zinc-blende aluminium phosphide (space group #216) by DFT (PBEsol) (remark: without LO-TO splitting) -> highest-frequency Γ mode without LO–TO splitting 435 cm⁻¹ [expt.: zone-centre TO phonon = 54.6 meV (300 K)]
F3LiNa2 (space group #164), -2% biaxial strain in the (0001) plane by PBEsol+D3(BJ) -> atomic volume 10.2 Å³/atom
IrWO5 (space group Amm2) by vdW-DF -> density of states N(E) averaged over approximately EF ± 0.2 eV 0.273 states/eV per atom
Ag3Cl5Cu2 (space group #12), -3% biaxial strain in the (010) plane by DFT (r2SCAN) -> theoretical electronic band gap 0.96 eV
CuZr (space group Cmcm) by MS2 -> density of states N(E) averaged over approximately EF ± 0.2 eV 0.904 states/eV per atom, mean Fermi speed 2.490 10⁵ m/s
CoFe2Ni (space group #123), -1% biaxial strain in the (100) plane by PET-OMat-S (machine-learned potential) -> atomic volume 11.4 Å³/atom
GeHf5N8 (space group #6) by DFT-LDA -> atomic volume 14.8 Å³/atom
Cs2F6LiMo (space group #225) by DFT (PBE) -> atomic volume 17.0 Å³/atom